Within PBEsol, a neutral As_i center in Ga10AlInP10As2 (P1) (simulation box of 24 atoms) is found to have a largest shift of a host atom of 1.050 Å. A neutral Ge_i center in Ge3N4 (I-43d) (simulation box of 28 atoms) was studied in PBE, where its largest shift of a host atom equals 1.104 Å. Within r2SCAN, a neutral H_i center in ordered AlAs0.75P0.25 (P-43m) (simulation box of 32 atoms) is found to have a largest shift of a host atom of 0.498 Å. Within PBE, a neutral B interstitial in Au (Fm-3m) (27-atom cell) is found to have a largest shift of a host atom of 0.090 Å. Within PBE, a neutral C_i center in ordered Sn0.2Si0.8C (P3m1) (simulation box of 30 atoms) is found to have a largest shift of a host atom of 0.617 Å. A neutral N_i center in Fe (I4/mmm) (simulation box of 32 atoms) was studied in PBE, where its largest shift of a host atom equals 0.129 Å. A neutral B_i center in Cu2H (C2/m) (simulation box of 36 atoms) was studied in r2SCAN, where its largest shift of a host atom equals 0.215 Å. Within PBE, a neutral H interstitial in WC-type NbN (P-6m2) (under -0.8% of biaxial strain in the (0001) plane, 36-atom cell) is found to have a largest shift of a host atom of 0.059 Å. Within r2SCAN, a neutral Hg_i center in Hg3Zn3Se3Te2S (P31m) (simulation box of 36 atoms) is found to have a largest shift of a host atom of 0.713 Å. A neutral O interstitial in CaCl2-type SiO2 (Pnnm) (under +0.8% of biaxial strain in the (100) plane, 24-atom cell) was studied in PBEsol, where its largest shift of a host atom equals 0.803 Å. A neutral S_i center in ordered ZnS0.5Se0.5 (R3m) (simulation box of 28 atoms) was studied in PBEsol, where its largest shift of a host atom equals 0.993 Å. Within PBEsol, a neutral Ni_i center in half-Heusler TiNiSn (F-43m) (simulation box of 24 atoms) is found to have a largest shift of a host atom of 0.050 Å. A neutral Ga_i center in ScGa3O6 (P-3m1) (simulation box of 30 atoms) was studied in PBE, where its largest shift of a host atom equals 1.090 Å. Within PBE+D3(BJ), a neutral Nb interstitial in SnHfNb2S8 (P3m1) (48-atom cell) is found to have a largest shift of a host atom of 2.868 Å. A neutral S_i center in RbLuS2 (R-3m) (simulation box of 28 atoms) was studied in r2SCAN, where its largest shift of a host atom equals 1.027 Å. A neutral V_Al center (site 6 of 6) in Al3N2P (P3m1) (simulation box of 36 atoms) was studied in r2SCAN, where its largest shift of a host atom equals 0.456 Å.